Simulation summary

At the r²SCAN+rVV10 level, perovskite (BaTiO₃)_8 containing 1 Ba-site Y and 1 Ti-site Al (one special quasirandom structure, stress-free, monoclinic Cm) (remark: not checked against measurements) shows an effective coordination number (ECoN) of Y of 6.8, a largest deviation of Y from its ideal lattice site of 0.53 Å, an average bond length at the Ti sites of 1.957 Å, a shortest nearest-neighbour bond length at Ti sites of 1.830 Å, an effective coordination number (ECoN) of Ti of 5.5 and a largest deviation of Ti from its ideal lattice site of 0.19 Å. At the r²SCAN+rVV10 level, monoclinic (P21/c) Hf0.5Zr0.5O2 with Y on 6.25% of the cation sites and Cl on 3.12% of the anion sites (stress-free, one quasi-random Hf15Zr15Y2O62Cl2 cell) shows an Y effective coordination number of 6.5, a d_mean(Y), bond length of 2.277 Å, a Hf effective coordination number of 6.6, a d_mean(Hf), bond length of 2.133 Å, a Zr effective coordination number of 6.6 and a d_mean(Zr), bond length of 2.146 Å. According to r²SCAN+rVV10, rutile TiO₂ with 2 Ti replaced by Y and 1 by Mo in a supercell of 16 formula units (relaxed to zero stress, lowest-energy configuration sampled, SG P1) (remark: not checked against measurements; the rutile cell is partly reconstructed; the rutile cell can't hold a distortion that may lower it) has an effective coordination number (ECoN) of Y of 6, a largest deviation of Y from its ideal lattice site of 0.32 Å, an average bond length at the Mo sites of 1.878 Å, a shortest nearest-neighbour bond length at Mo sites of 1.799 Å, an effective coordination number (ECoN) of Mo of 5.3 and a largest deviation of Mo from its ideal lattice site of 0.16 Å. At the r²SCAN+rVV10 level, antipolar orthorhombic (Pbca) ZrO₂ doped with 12.5 cat.% Y, charge-compensated by oxygen vacancies on 3.12% of the O sites (εxx = εyy = -2% referred to the polar phase's (001) plane, this phase's own lowest-energy orientation, one SQS realization, Zr₂₈Y₄O₆₂) shows an Y effective coordination number of 6.7, a d_mean(Y), bond length of 2.285 Å, a Zr effective coordination number of 6.6, a d_mean(Zr), bond length of 2.138 Å, an O effective coordination number of 3.4 and a d_mean(O), bond length of 2.149 Å.